First-principles data

RhP3O9 (Cc) | r2SCAN | effective mass of electrons: 8.50 m₀
YZnInTe3 (P21/m) | r2SCAN+rVV10 | effective mass of electrons: 0.26 m₀
SrB2S4 (R-3) | r2SCAN | effective mass of electrons: 1.70 m₀
Pb2IF3 (Cmcm) | r2SCAN | effective mass of electrons: 0.47 m₀